WHfO5 in Pmn21, [001] axis strained uniaxially by -0.5% by DFT (r2SCAN) → strain energy per atom 0.267 meV/atom, applied uniaxial stress (σ > 0 for tension) -1.043 GPa
PtSnSe4 in C2/m, under biaxial strain of -2.4% in the (100) plane by PBE+D3(BJ) → strain energy per atom 9.751 meV/atom, average in-plane stress (tensile positive) -2.969 GPa
Pb2TiSnO6 in P4mm, +2% uniaxial strain along [110], other dimensions held by rVV10 → strain energy per atom 3.987 meV/atom, applied uniaxial stress (σ > 0 for tension) 4.308 GPa
ZrSi2O6 in C222, -3% uniaxial strain along [010], other dimensions held by PET-OMat-S (machine-learned potential) → strain energy per atom 6.017 meV/atom, applied uniaxial stress (σ > 0 for tension) -3.606 GPa
corundum V2O3, applied [11-20]–[1-100] shear of +3% by PET-OMat-S (machine-learned potential) → strain energy per atom 1.764 meV/atom, τ 1.842 GPa
CSi3 in R3m, under biaxial strain of +2.4% in the (0001) plane by MACE-MPA-0 (machine-learned potential) → strain energy per atom 5.858 meV/atom, average in-plane stress (tensile positive) 2.648 GPa
NiCo2RuSi8 in Pmmm, under biaxial strain of +1.5% in the (001) plane by DFT (PBEsol) (remark: doubtful) → strain energy per atom 4.117 meV/atom
FeGe2 in Fmmm, applied [100]–[001] shear of +4.5% by SevenNet-0 (machine-learned potential) → strain energy per atom -0.093 meV/atom, τ -0.035 GPa
C54 TiSi2, +1.5% strain along [100], no Poisson relaxation by MACE-MPA-0 (machine-learned potential) → strain energy per atom 2.536 meV/atom, applied uniaxial stress (σ > 0 for tension) 3.798 GPa
antiperovskite SnCa3O, applied [001]–[110] shear of +2.25% by DFT (r2SCAN) → strain energy per atom 1.972 meV/atom, τ 1.248 GPa
HfTiTaN3 in P-3m1, -1.5% biaxial strain in the (0001) plane by DFT (LDA) (remark: doubtful) → strain energy per atom 7.600 meV/atom
V2LaLiO7 in I-4m2, [110] axis strained uniaxially by +2% by PET-OMat-S (machine-learned potential) → strain energy per atom 2.739 meV/atom, applied uniaxial stress (σ > 0 for tension) 3.647 GPa
Zr3PbO4F6 in Fm-3m, under biaxial strain of +1.5% in the (001) plane by CHGNet 0.3.0 (machine-learned potential) → strain energy per atom 2.773 meV/atom, average in-plane stress (tensile positive) 2.227 GPa
Al3InO6 in R3, under biaxial strain of +1.5% in the (11-20) plane by DFT (PBEsol) → strain energy per atom 4.834 meV/atom, average in-plane stress (tensile positive) 5.656 GPa
TiIr3O8 in Cmmm, -2% uniaxial strain along [001] by DFT (PBEsol) → strain energy per atom 4.530 meV/atom, applied uniaxial stress (σ > 0 for tension) -6.595 GPa
Mo2W2Se7Te in P3m1, +3% (0001) biaxial strain, out-of-plane dimension fixed by SevenNet-0+D3(BJ) (machine-learned potential) → strain energy per atom 24.85 meV/atom, average in-plane stress (tensile positive) 5.985 GPa
SnGeSeTe in Pmn21, under biaxial strain of -3% in the (010) plane by rev-vdW-DF2 → strain energy per atom 14.13 meV/atom, average in-plane stress (tensile positive) -2.793 GPa
ThGeO4 in I41/amd, [100] axis strained uniaxially by -2% by DFT (r2SCAN) → strain energy per atom 4.758 meV/atom, applied uniaxial stress (σ > 0 for tension) -5.379 GPa
Cd2SiMoO7 in Cm, -2% uniaxial strain along [010] by MACE-MPA-0 (machine-learned potential) → strain energy per atom 0.944 meV/atom, applied uniaxial stress (σ > 0 for tension) -1.046 GPa
FeAl3La4O12 in Im-3m, under biaxial strain of +1.2% in the (001) plane by SevenNet-0 (machine-learned potential) → strain energy per atom 3.197 meV/atom, average in-plane stress (tensile positive) 3.692 GPa
BaHfN2 in R3m, +1.2% biaxial strain in the (0001) plane by PET-MAD-S 1.6+D3(BJ) (machine-learned potential) → strain energy per atom 3.325 meV/atom, average in-plane stress (tensile positive) 2.263 GPa
hexagonal CdTe, under biaxial strain of +3% in the (0001) plane by PET-OMat-S (machine-learned potential) → strain energy per atom 12.64 meV/atom, average in-plane stress (tensile positive) 1.803 GPa
Hg3Cd2ZnS3Te3 in Cm, under biaxial strain of -1% in the (001) plane by DFT (LDA) → strain energy per atom 1.670 meV/atom, average in-plane stress (tensile positive) -0.969 GPa
SnTiSr2O6 in P4mm, +2.25% (001) biaxial strain, out-of-plane dimension fixed by DFT (LDA) → strain energy per atom 15.62 meV/atom, average in-plane stress (tensile positive) 8.893 GPa